Calculated properties

Crystal; System; Functional; Remark; Electronic energy difference E(quartet) − E(doublet) [eV]
gaseous Ru(EtCp)Me⁻; doublet, anion of: (ethylcyclopentadienyl)(methyl)ruthenium; B2GP-PLYP-D3(BJ)//ωB97X-D3(BJ); a ground state's spin is unsure; 0.32
gaseous MoOF2⁻; doublet, anion of: difluorooxomolybdenum; ωB97M-V//ωB97X-D3(BJ); -; 0.41